DFT results

Q: What does PET-OMAD-S (machine-learned potential) give for a (11-20)-oriented surface of trigonal In2NP (space group P3m1) (3.9 Å film)?
A: The surface energy per unit area is 0.47 J/m2.

Q: What does PBEsol+D3 give for a (11-20)-oriented surface of trigonal MgZn3S2Se2 (space group P3m1) (4.0 Å film) (remark: doubtful: it includes the strain energy of another functional's geometry)?
A: The surface energy per unit area is 0.60 J/m2.